Relaxed structures from a DFT study of Fe on Mg's site in MgZnSe2 (P-4m2)

They can include metastable forms and reference structures, such as a clean host or a free molecule. Learned potentials proposed many of the starting structures, and made any amorphous part.

A periodic cell (FeMg11Se24Zn12, charge -1, net moment 3 μB), relaxed in HSE06:
48
Lattice="-4.0806 -8.1612 -5.8158 4.0806 -8.1612 5.8158 -8.1612 4.0806 5.8158" pbc="T T T"
Zn -2.091 -10.207 -2.936
Zn -6.074 -6.116 -2.942
Zn -2.094 -6.114 -2.936
Se -2.03 -12.245 -1.53
Se -6.126 -8.16 -1.526
Se -2.039 -8.16 -1.529
Se -6.13 -4.082 -1.512
Se -2.038 -4.075 -1.529
Mg -4.063 -12.253 -0.004
Mg 0.002 -12.284 0.013
Mg -4.081 -8.165 -0.014
Mg -0.008 -8.163 -0.003
Mg -8.211 -4.082 -0.025
Mg -4.076 -4.072 -0.01
Mg -0.007 -4.035 0.011
Se -0.001 -14.337 1.478
Se -4.077 -10.202 1.515
Se 0.002 -10.21 1.506
Se -8.168 -6.118 1.517
Se -4.079 -6.121 1.516
Se 0.005 -6.112 1.503
Se -8.17 -2.048 1.521
Se -4.078 -2.039 1.522
Se 0.001 -1.983 1.478
Zn -6.121 -10.251 2.931
Zn -2.031 -10.209 2.903
Zn 2.038 -10.156 2.933
Zn 2.039 -6.164 2.933
Zn -6.129 -6.129 2.904
Zn -2.025 -6.125 2.903
Zn -6.126 -2.031 2.901
Zn -1.99 -2.039 2.875
Se -6.184 -12.243 4.326
Se -6.119 -8.168 4.291
Se -2.031 -8.165 4.3
Se 2.098 -8.161 4.322
Se -6.119 -4.081 4.293
Se -2.036 -4.082 4.294
Se -6.129 0.007 4.29
Mg -4.08 -8.167 5.819
Mg 0.052 -8.161 5.798
Fe 4.079 -8.161 5.815
Mg -4.076 -4.082 5.822
Mg -4.087 0.003 5.81
Se -4.082 -6.125 7.334
Se 0.005 -6.128 7.337
Se -4.081 -2.036 7.333
Zn -2.035 -6.072 8.742

A periodic cell (FeMg11Se24Zn12, charge +2, net moment 4 μB), relaxed in HSE06:
48
Lattice="-4.0806 -8.1612 -5.8158 4.0806 -8.1612 5.8158 -8.1612 4.0806 5.8158" pbc="T T T"
Zn -6.17 -6.147 -2.897
Se -2.061 -12.208 -1.533
Se -6.104 -8.168 -1.527
Se -2.048 -8.163 -1.511
Se -6.138 -4.102 -1.544
Se -2.071 -4.113 -1.546
Mg -4.099 -12.216 0.003
Mg -0.018 -12.233 -0.016
Mg -4.087 -8.176 0.025
Mg 0 -8.159 0.014
Mg -8.158 -4.098 -0.011
Mg -4.109 -4.106 -0.008
Mg -0.025 -4.083 -0.034
Se -0.013 -14.385 1.449
Se -0.001 -1.935 1.441
Se 0.008 -10.209 1.538
Se -8.15 -6.138 1.533
Se -4.068 -6.129 1.529
Se 0.023 -6.103 1.529
Se -4.087 -2.05 1.496
Se -8.159 -2.047 1.518
Se -4.09 -10.21 1.565
Zn -6.128 -10.155 2.899
Zn -2.037 -10.197 2.928
Zn -10.178 -6.084 2.901
Zn -6.092 -6.123 2.89
Zn -2.029 -6.115 2.905
Zn -10.182 -2.077 2.898
Zn -6.109 -2.06 2.876
Zn -2.085 -2.016 2.896
Se -1.988 -8.151 4.291
Se -6.112 -8.15 4.325
Se -6.125 -4.084 4.298
Se -2.014 -4.055 4.255
Se -6.125 -0.019 4.299
Se -6.233 -12.247 4.366
Se 2.145 -8.156 4.35
Mg -4.029 -8.159 5.789
Fe 4.07 -8.158 5.813
Mg 0.017 -8.145 5.845
Mg -4.049 -4.076 5.763
Mg -4.065 -0.014 5.786
Se -4.085 -6.105 7.341
Se -0.027 -6.094 7.348
Se -4.074 -2.051 7.354
Zn -6.115 -6.163 8.709
Zn -2.063 -6.165 8.702
Zn -6.108 -1.991 8.714

A periodic cell (FeMg11Se24Zn12, charge +3, net moment 3 μB), relaxed in HSE06:
48
Lattice="-4.0806 -8.1612 -5.8158 4.0806 -8.1612 5.8158 -8.1612 4.0806 5.8158" pbc="T T T"
Zn -6.163 -6.154 -2.922
Se -2.053 -12.207 -1.525
Se -6.112 -8.17 -1.523
Se -2.038 -8.164 -1.5
Se -6.145 -4.112 -1.541
Se -2.067 -4.119 -1.543
Mg -4.09 -12.209 -0.012
Mg -4.08 -8.178 0.001
Mg -8.185 -4.095 -0.005
Mg -4.103 -4.109 -0.032
Fe -0.01 -0.002 0
Se -0.011 -14.399 1.465
Se 0.008 -10.217 1.549
Se -8.151 -6.134 1.531
Se 0.026 -6.099 1.541
Se -4.092 -2.054 1.509
Se -8.163 -2.045 1.513
Se 0.003 -1.935 1.456
Se -4.091 -10.202 1.592
Se -4.071 -6.132 1.558
Zn -6.153 -10.152 2.912
Zn -2.023 -10.2 2.913
Zn -10.165 -6.085 2.9
Zn -6.121 -6.118 2.905
Zn -2.015 -6.112 2.885
Zn -10.172 -2.086 2.891
Zn -6.134 -2.054 2.881
Zn -2.076 -2.01 2.865
Se -1.982 -8.15 4.299
Se 2.163 -8.163 4.347
Se -6.112 -8.149 4.324
Se -6.126 -4.078 4.293
Se -2.017 -4.046 4.257
Se -6.127 -0.015 4.292
Se -6.246 -12.245 4.361
Mg -8.169 -8.168 5.799
Mg -4.041 -8.156 5.797
Mg 0.047 -8.14 5.823
Mg -8.148 -4.083 5.828
Mg -4.067 -4.07 5.772
Mg -8.18 0.002 5.772
Mg -4.086 -0.009 5.798
Se -4.084 -6.101 7.335
Se -0.029 -6.088 7.361
Se -4.076 -2.05 7.353
Zn -6.104 -6.176 8.697
Zn -2.082 -6.162 8.708
Zn -6.099 -1.983 8.709

A periodic cell (FeMg11Se24Zn12, charge +3, net moment 3 μB), relaxed in DD-RSH-CAM:
48
Lattice="-4.0806 -8.1612 -5.8158 4.0806 -8.1612 5.8158 -8.1612 4.0806 5.8158" pbc="T T T"
Zn -6.157 -6.149 -2.923
Se -2.049 -12.207 -1.505
Se -6.114 -8.171 -1.511
Se -2.037 -8.164 -1.488
Se -6.141 -4.109 -1.52
Se -2.06 -4.118 -1.524
Mg -4.089 -12.216 -0.015
Mg -0.009 -12.241 -0.011
Mg -4.081 -8.178 -0.006
Mg 0.011 -8.163 0.014
Mg -8.179 -4.093 -0.008
Mg -4.097 -4.106 -0.03
Se -0.012 -14.365 1.459
Se 0.009 -10.214 1.532
Se -8.156 -6.128 1.521
Se -4.071 -6.135 1.541
Se 0.026 -6.105 1.522
Se -4.09 -2.054 1.495
Se -8.165 -2.046 1.505
Se 0.003 -1.967 1.45
Se -4.087 -10.201 1.57
Zn -6.148 -10.153 2.91
Zn -2.02 -10.202 2.911
Zn -10.178 -6.093 2.898
Zn -6.121 -6.117 2.904
Zn -2.013 -6.115 2.886
Zn -10.183 -2.079 2.888
Zn -6.129 -2.05 2.881
Zn -2.07 -2.019 2.867
Se -1.993 -8.153 4.315
Se 2.133 -8.161 4.345
Se -6.116 -8.147 4.337
Se -6.125 -4.076 4.313
Se -2.023 -4.052 4.279
Se -6.129 -0.013 4.307
Se -6.211 -12.244 4.354
Mg -4.047 -8.158 5.793
Fe 4.074 -8.163 5.814
Mg 0.038 -8.145 5.821
Mg -4.066 -4.07 5.779
Mg -8.178 -0.004 5.782
Mg -4.085 -0.004 5.794
Se -4.085 -6.109 7.325
Se -0.023 -6.093 7.341
Se -4.078 -2.042 7.34
Zn -6.109 -6.169 8.701
Zn -2.072 -6.16 8.704
Zn -6.104 -1.986 8.711

A periodic cell (FeMg11Se24Zn12, charge +2, net moment 4 μB), relaxed in DD-RSH-CAM:
48
Lattice="-4.0806 -8.1612 -5.8158 4.0806 -8.1612 5.8158 -8.1612 4.0806 5.8158" pbc="T T T"
Zn -6.163 -6.141 -2.897
Se -2.056 -12.215 -1.515
Se -6.105 -8.167 -1.51
Se -2.046 -8.163 -1.502
Se -6.132 -4.098 -1.522
Se -2.064 -4.105 -1.531
Mg -4.09 -12.216 0
Mg -0.026 -12.23 -0.004
Mg -4.08 -8.175 0.017
Mg -0.011 -8.159 0.023
Mg -8.153 -4.097 -0.016
Mg -4.097 -4.104 -0.013
Mg -0.032 -4.087 -0.024
Se -0.013 -14.361 1.448
Se -0.001 -1.96 1.438
Se -4.086 -10.205 1.548
Se 0.006 -10.208 1.521
Se -8.158 -6.137 1.52
Se -4.067 -6.128 1.518
Se 0.024 -6.105 1.509
Se -8.166 -2.05 1.507
Se -4.084 -2.05 1.487
Zn -6.123 -10.161 2.89
Zn -2.031 -10.197 2.925
Zn -10.189 -6.094 2.915
Zn -6.094 -6.125 2.881
Zn -2.021 -6.113 2.9
Zn -10.194 -2.071 2.912
Zn -6.108 -2.057 2.866
Zn -2.075 -2.018 2.897
Se -6.117 -8.151 4.338
Se -1.994 -8.15 4.307
Se 2.119 -8.157 4.349
Se -6.127 -4.084 4.316
Se -2.015 -4.057 4.277
Se -6.129 -0.02 4.311
Se -6.206 -12.247 4.363
Mg -4.03 -8.16 5.784
Fe 4.063 -8.158 5.816
Mg 0.016 -8.146 5.837
Mg -4.045 -4.076 5.764
Mg -4.065 -0.013 5.781
Se -4.086 -6.11 7.326
Se -0.02 -6.098 7.333
Se -4.077 -2.047 7.339
Zn -6.123 -6.158 8.714
Zn -2.056 -6.162 8.694
Zn -6.118 -1.993 8.722

A periodic cell (FeMg11Se24Zn12, charge +1, net moment 5 μB), relaxed in DD-RSH-CAM with forces of up to 0.13 eV/Å left:
48
Lattice="-4.0806 -8.1612 -5.8158 4.0806 -8.1612 5.8158 -8.1612 4.0806 5.8158" pbc="T T T"
Zn -6.167 -6.145 -2.896
Se -2.053 -12.215 -1.51
Se -6.114 -8.17 -1.507
Se -2.046 -8.165 -1.493
Se -6.139 -4.098 -1.524
Se -2.065 -4.108 -1.524
Mg -4.094 -12.219 0
Mg -4.086 -8.173 0.023
Mg -8.156 -4.091 0.016
Mg -4.104 -4.103 -0.006
Se 0.001 -1.978 1.443
Se -0.01 -14.347 1.451
Se -4.091 -10.21 1.538
Se 0.008 -10.206 1.521
Se -8.15 -6.134 1.497
Se -4.075 -6.127 1.509
Se 0.021 -6.113 1.513
Se -8.156 -2.038 1.486
Se -4.092 -2.049 1.481
Zn -6.139 -10.154 2.907
Zn -2.036 -10.198 2.919
Zn -10.158 -6.093 2.909
Zn -6.11 -6.118 2.909
Zn -2.032 -6.117 2.899
Zn -10.162 -2.073 2.906
Zn -6.122 -2.056 2.899
Zn -2.082 -2.023 2.898
Se -6.11 -8.15 4.325
Se -2.002 -8.152 4.306
Se -6.124 -4.082 4.306
Se -2.023 -4.061 4.278
Se -6.123 -0.014 4.306
Se -6.194 -12.244 4.358
Se 2.107 -8.157 4.35
Mg -4.05 -8.156 5.802
Fe 4.076 -8.16 5.81
Mg -8.161 -8.139 5.792
Mg 0.001 -8.148 5.847
Mg -8.149 -4.081 5.821
Mg -4.069 -4.073 5.781
Mg -8.174 -0.023 5.779
Mg -4.081 -0.009 5.808
Se -4.08 -6.109 7.303
Se -0.026 -6.096 7.33
Se -4.071 -2.05 7.314
Zn -6.1 -6.166 8.703
Zn -2.073 -6.165 8.715
Zn -6.095 -1.988 8.706

A periodic cell (FeMg11Se24Zn12, net moment 4 μB), relaxed in DD-RSH-CAM with forces of up to 0.16 eV/Å left:
48
Lattice="-4.0806 -8.1612 -5.8158 4.0806 -8.1612 5.8158 -8.1612 4.0806 5.8158" pbc="T T T"
Zn -6.128 -6.124 -2.908
Se -2.037 -12.237 -1.506
Se -6.127 -8.164 -1.504
Se -2.038 -8.162 -1.5
Se -6.131 -4.084 -1.509
Se -2.05 -4.084 -1.512
Mg -4.078 -12.237 -0.003
Mg -4.084 -8.166 0.001
Mg -8.174 -4.088 -0.003
Mg -4.09 -4.086 -0.004
Mg -0.008 -4.075 -0.009
Se -0.004 -14.286 1.509
Se -4.079 -10.203 1.511
Se 0.002 -10.206 1.501
Se -8.16 -6.123 1.506
Se -4.078 -6.124 1.505
Se 0.009 -6.115 1.498
Se -8.163 -2.043 1.497
Se -4.084 -2.042 1.498
Se 0 -2.036 1.503
Zn -6.123 -10.197 2.907
Zn -2.034 -10.203 2.907
Zn -10.199 -6.116 2.908
Zn -6.118 -6.121 2.908
Zn -2.03 -6.118 2.899
Zn -10.199 -2.046 2.905
Zn -6.125 -2.044 2.901
Zn -2.045 -2.037 2.901
Se -6.131 -12.244 4.301
Se -6.113 -8.16 4.311
Se -2.022 -8.158 4.303
Se 2.046 -8.162 4.293
Se -6.12 -4.08 4.307
Se -2.035 -4.078 4.302
Se -6.129 -0.004 4.304
Mg -8.156 -8.166 5.811
Mg -4.064 -8.165 5.807
Mg 0.015 -8.158 5.815
Fe 4.075 -8.16 5.812
Mg -8.156 -4.08 5.817
Mg -4.075 -4.078 5.807
Mg -4.09 0.002 5.811
Se -4.079 -6.124 7.306
Se -0.005 -6.117 7.316
Se -4.077 -2.037 7.311
Zn -6.117 -6.129 8.714
Zn -2.047 -6.126 8.716
Zn -6.113 -2.032 8.717

A periodic cell (FeMg11Se24Zn12, charge -1, net moment 3 μB), relaxed in DD-RSH-CAM:
48
Lattice="-4.0806 -8.1612 -5.8158 4.0806 -8.1612 5.8158 -8.1612 4.0806 5.8158" pbc="T T T"
Zn -2.084 -10.21 -2.93
Zn -6.08 -6.112 -2.935
Zn -2.087 -6.111 -2.931
Se -2.029 -12.245 -1.513
Se -6.127 -8.16 -1.51
Se -2.039 -8.16 -1.513
Se -6.125 -4.079 -1.495
Se -2.037 -4.075 -1.512
Mg -4.064 -12.253 -0.003
Mg 0.004 -12.273 0.014
Mg -4.081 -8.163 -0.014
Mg -0.007 -8.163 -0.005
Mg -8.2 -4.082 -0.024
Mg -4.074 -4.073 -0.008
Mg -0.005 -4.046 0.012
Se -0.002 -14.301 1.488
Se -4.074 -10.2 1.496
Se -0.001 -10.204 1.491
Se -8.165 -6.118 1.504
Se -4.078 -6.121 1.502
Se 0.002 -6.117 1.488
Se -8.167 -2.048 1.507
Se -4.081 -2.04 1.508
Se -0.001 -2.019 1.488
Zn -6.117 -10.244 2.924
Zn -2.031 -10.208 2.904
Zn 2.034 -10.163 2.926
Zn 2.036 -6.158 2.926
Zn -6.127 -6.127 2.904
Zn -2.026 -6.125 2.903
Zn -6.126 -2.032 2.902
Zn -1.998 -2.043 2.882
Se -6.148 -12.242 4.316
Se -6.118 -8.165 4.304
Se -2.037 -8.165 4.311
Se 2.061 -8.161 4.313
Se -6.119 -4.081 4.308
Se -2.038 -4.085 4.312
Se -6.129 0.005 4.304
Mg -4.081 -8.168 5.818
Mg 0.039 -8.163 5.796
Fe 4.079 -8.161 5.814
Mg -4.077 -4.082 5.822
Mg -4.088 0.004 5.81
Se -4.082 -6.127 7.317
Se 0.005 -6.129 7.319
Se -4.08 -2.034 7.317
Zn -2.033 -6.079 8.736
